Calculations on the HgCdTe<sub>2</sub>(001) [P-4m2] [zincblende (100)]/CdTe(100) [F-43m] heterojunction with r2SCAN+rVV10 with HSE06 band edges yield a hole barrier from HgCdTe<sub>2</sub> into CdTe of 0.205 eV and an electron barrier from CdTe into HgCdTe<sub>2</sub> of -0.654 eV.